Calculated properties

| formula | space group | system | method | remark | result |
|---|---|---|---|---|---|
| La+V co-substituted HfO2 with the tetragonal P42/nmc structure (cation-site fractions: 9.38% La, 9.38% V) | - | cell and ions relaxed to zero stress, single Hf26La3V3O64 SQS cell | HSE06 on r2SCAN+rVV10 geometries | not checked against measurements; the polar phase is strongly distorted; the tetragonal cell is distorted, and is tetragonal only on average | E_HOMO − E_HOMO(polar Pca2_1 phase), anion-aligned 0.04 eV; CBM position referenced to the CBM of the polar Pca21 phase, using anion alignment 0.24 eV |
| TaNBr4* decomposition to TaBr4* + N* on the N termination of ε-TaN(10-11) | - | - | rev-vdW-DF2 | this method missed its lab check; a lower path, on which other bonds change too, may exist | activation energy from the adsorbed reactant 2.45 eV |
| reaction Rh(C2H4)2(acac)* → Rh(C2H4)2* + acac* on Rh(111) precovered with 10.2 H per nm² | - | 1.57 nm² cell, acac: acetylacetonate | harmonic transition-state theory on RPBE//rev-vdW-DF2 | may be too fast, as any rise to the separated fragments isn't counted; the reactant is unbound in this method, so this means little | log₁₀ of the forward rate constant kf (s⁻¹) at 200 °C 9.4; log₁₀ of the forward rate constant kf (s⁻¹) at 300 °C 10.2; log₁₀ of the forward rate constant kf (s⁻¹) at 400 °C 10.7 |
| wurtzite aluminum nitride | P63mc, No. 186 | Sb_N center, μ_tot(q = +2) = 2 μB, μ_tot(q = +1) = 1 μB | r²SCAN | the spin is unsure; this method missed its lab check | transition level ε(2+/1+) measured from the VBM 0.94 eV; transition level ε(2+/1+) measured down from the CBM 3.97 eV |
| one yttrium atom on free-standing monolayer 1H-MoSe2 with oxygen in place of one selenium of the upper face | - | TS for passing through the sheet | r2SCAN+rVV10 | - | height relative to the layer mid-plane (negative below) -1.82 angstrom; QTAIM charge of Y 1.86 e; Y magnetic moment (Hirshfeld) 0.07 μ_B; total spin magnetic moment 1 μ_B; distance of closest approach between Y and O atoms 2.20 angstrom; distance of closest approach between Y and Se atoms 2.54 angstrom |
| an O vacancy near the interface of amorphous La2O3 on amorphous SiO2 | - | 4.4 Å into the amorphous SiO2 from interface 1, at a site bonded to 2 Si | HISS | one site in one model; includes a wider rearrangement of the stack; not converged with the cell's size; an unsure charge correction; the same calculation in HSE06 missed its lab check | U_eff = E(q+1) + E(q−1) − 2E(q) at q = +1 0.57 eV |
| molybdenum | Im-3m, No. 229 | ordered alloy with Li substituting for 1 of 16 Mo atoms, Mo15Li (Pm-3m), neutral cell, [100] uniaxial tension with lateral and shear stresses relaxed | r²SCAN | - | true axial stress σt under 1% tensile strain 3.46 GPa; true axial stress σt under 2.5% tensile strain 8.24 GPa; true axial stress σt under 5% tensile strain 15.1 GPa; true axial stress σt under 7.5% tensile strain 20.4 GPa; true axial stress σt under 10% tensile strain 24.5 GPa; true axial stress σt under 12.5% tensile strain 26.9 GPa |
| an NbOI2-type monolayer of TiOF2 | - | in a form with the cell's two metals shifted opposite ways, on its own relaxed lattice | r²SCAN | not checked against measurements; the polar form is unstable | total energy with respect to the polar structure -47.22 meV per 8-atom cell |
| CdTe (F-43m) at a substitutional Na doping level of 4.5×10²⁰ cm⁻³ (Cd-site dopant fraction x = 3.12%) | - | ordered doping with neutral centers, lattice parameters constrained to undoped r2SCAN+rVV10 values, excluding spin-orbit coupling | LAK on r2SCAN geometries | not checked against measurements | energy difference between the valence band edge and the Fermi level (Ev − EF) 0.117 eV; height of the conduction-band minimum (CBM) above the Fermi energy 1.572 eV |
| zinc-blende InP | F-43m | interstitial C, neutral, 2 unpaired electrons, 1e20 defects/cm³ | r2SCAN + T-matrix and Boltzmann transport | this method missed its lab check; leaves out scattering by the defect's spin or reorientation; rough, as an atom is too loosely held to be harmonic | mean inverse phonon lifetime at 0.5 THz from defect-induced force-constant changes alone 0.11 ns⁻¹; mean inverse phonon lifetime at 1 THz from defect-induced force-constant changes alone 3.5 ns⁻¹; mean inverse phonon lifetime at 1.5 THz from defect-induced force-constant changes alone 56 ns⁻¹; mean inverse phonon lifetime at 2 THz from defect-induced force-constant changes alone 45 ns⁻¹; mean inverse phonon lifetime at 3 THz from defect-induced force-constant changes alone 46 ns⁻¹ |
| gas-phase oxidative addition NbHCp2 + SiH4 → NbH2(SiH3)Cp2 | - | - | collision theory for hard spheres 5 Å across | not checked against measurements; no saddle was found, and the real rate may be far lower; needs a change of spin, so may be far slower; may be far slower at low pressure | upper limit on log10 of the high-pressure limiting rate coefficient in cm³ molecule⁻¹ s⁻¹ for the singlet channel at 100 °C -9.4; upper limit on log10 of the high-pressure limiting rate coefficient in cm³ molecule⁻¹ s⁻¹ for the singlet channel at 200 °C -9.3; upper limit on log10 of the high-pressure limiting rate coefficient in cm³ molecule⁻¹ s⁻¹ for the singlet channel at 300 °C -9.3; upper limit on log10 of the high-pressure limiting rate coefficient in cm³ molecule⁻¹ s⁻¹ for the singlet channel at 400 °C -9.3 |
| Ge | Fd-3m | Cu on Ge's site at the Lomer edge dislocation, Burgers vector 1/2⟨110⟩, line along ⟨110⟩, glide plane (001), core structure: 5/7 ring, one defect per 16.1 Å of line | r²SCAN | the crystal between the cell's cores is strongly sheared | shortest interatomic distance from Cu in the bulk crystal (charge state 0) 2.31 angstrom; net charge on the copper atom from Löwdin population analysis, for the bulk defect with total charge 0 0.79 e; Hirshfeld moment on the Cu atom in the bulk crystal (q = 0) 0.10 μ_B; relaxation volume Ω_rel in the bulk for charge state 0 -4.8 Å³ |